First-principles data

optB88-vdW on rev-vdW-DF2 geometries gives an ordered monolayer of the thiol C12H23F3S (R-SH → RS* + H*, R = 12,12,12-trifluorododecyl, H* on a surface anion) on uncovered (110) surface of SnO$_{2}$ with the rutile structure (4.66 molecules per nm², 2 per cell) (remark: not checked against measurements; sensitive to the slab's thickness) a ΔE$_{rxn}$ per molecule (vs uncoated surface + gas, negative if favourable) of -2.57 eV.
r2SCAN+rVV10//rev-vdW-DF2 predicts that the surface reaction MoO$_{2}$Br$_{2}$_ad → MoO$_{2}$Br_ad + Br_ad on Si-terminated MoSi$_{2}$(112) (tetragonal phase) in the presence of 7.3 coadsorbed H per nm² (1.24 nm² cell) (remark: the same calculation in rev-vdW-DF2 missed its lab check on clean surfaces' barriers; the saddle has no imaginary mode on a rigid slab; the surface itself rearranges; the layer rearranges into a higher form than its reference, and a lower one may exist) has an energy of the activated complex relative to the reactant in the gas phase of -2.38 eV and a TS energy shift, covered minus clean surface, gas-referenced of 1.04 eV.